Within HSE06, Ca3CuN2O in P4/mmm (+2% uniaxial strain along [001]) is found to have an atomic volume of 15 A^3/atom. Cs₂RuF₆ in P3̄m1 was studied in SevenNet-l3i5 (machine-learned potential), where its C44 equals 6.55 GPa, its VRH Poisson's ratio equals 0.326, its polycrystalline longitudinal elastic wave velocity vl equals 2.629 km s⁻¹, its transverse wave speed cT in a polycrystalline solid equals 1.335 km s⁻¹ and its Debye temperature (elastic) equals 165.0 K. Ba₂ZnAl in Imm2 (-0.75% equibiaxial strain in (100)) was studied in optB88-vdW, where its atomic volume equals 33 A^3/atom. Pd12NiSn3 in P4/mmm was studied in PBEsol, where its calculated electronic band gap equals 0.0 eV.